Computed values

Compound, Symmetry, Case, Functional, Remark, Result
gaseous Ir(OMe), -, name: methoxoiridium, binary-encounter-Bethe (BEB) theory on G0W0 levels//ωB97X-D3(BJ), not checked against measurements, "electron-impact ionization rate coefficient (Maxwellian electrons, kT = 2 eV) 8e-16 m³/s; electron-impact ionization rate coefficient (Maxwellian electrons, kT = 3 eV) 4.9e-15 m³/s; electron-impact ionization rate coefficient (Maxwellian electrons, kT = 5 eV) 2.5e-14 m³/s; electron-impact ionization rate coefficient (Maxwellian electrons, kT = 10 eV) 1e-13 m³/s"
the reaction Al(hfac)* → Al* + hfac* on Al/Cu-terminated η2-CuAl(001) (axes b < c < a), -, hfac: hexafluoroacetylacetonate, RPBE//rev-vdW-DF2, "the barrier may be too low, as DFT didn't follow the whole path", activation barrier from the adsorbed reactant 1.41 eV
MgF2 (magnesium fluoride), "P42/mnm, No. 136", "rutile type, shear system (001)[010], other stress components held at zero", DFT-r2SCAN, not checked against measurements; the crystal gives way abruptly, engineering shear strain at the peak stress 35 %
O_i near the a-HfO2/a-SiO2 interface, -, "site in a-HfO2 at 5.3 Å from interface no. 1, bound to 2 O in the +2 state and to 3 Hf in the -2 state", TASK, one site in one model; a metastable level in HSE06; the defect moves or rebonds away from this site; not converged with the cell's size; the same calculation in HSE06 missed its lab check, transition level above valence band of amorphous HfO2 (0/-1) 1.52 eV
oxygen vacancy close to the interface between SiO2 and the polar faces of 4H-SiC (model 3), -, "a-SiO2/4H-SiC(000-1) (C face), interface 2, 3.1 Å into the a-SiO2, site with 2 Si neighbours, EF = E_VBM(4H-SiC), vs. O2 molecules", DFT-HSE06, one site in one model; not checked against measurements, formation energy (charge 0) 5.16 eV
gas-phase dissociative electron attachment e⁻ + CoCp(CO)(CNMe) → Co(CO)(CNMe)⁻ + Cp, -, CNMe: methyl isocyanide, PBE0-D3(BJ)//ωB97X-D3(BJ), not checked against measurements; the double hybrid and the other functionals disagree; a ground state's spin is unsure, thermochemical threshold energy at 0 K 2.52 eV
"t-Hf0.5Zr0.5O2 (001) slab in vacuum (P42/nmc, 6 cation layers)", -, "indices based on a 3.6 × 3.6 × 5.2 Å unit cell, alternating Hf/Zr layers, 2 substitution(s) of 2 F for one O per 26 Å² on each side", r2SCAN+rVV10, not checked against measurements; it may have no barrier to the lower form; only metastable; the k-mesh can miss a band edge, "electron affinity (from the bulk band edge, mean of both faces) 3.91 eV"
gas-phase ligand exchange Ru(CH3)Cp(CO)2 + AlCl3 → RuCpCl(CO)2 + Al(CH3)Cl2, -, -, transition-state theory with Eckart tunneling on PW6B95-D3(BJ)//ωB97X-D3(BJ), not checked against measurements, "log10 of the rate constant in cm³ molecule⁻¹ s⁻¹ (100 °C, high-pressure limit) -18.9; log10 of the rate constant in cm³ molecule⁻¹ s⁻¹ (200 °C, high-pressure limit) -18.2; log10 of the rate constant in cm³ molecule⁻¹ s⁻¹ (300 °C, high-pressure limit) -17.6; log10 of the rate constant in cm³ molecule⁻¹ s⁻¹ (400 °C, high-pressure limit) -17.2"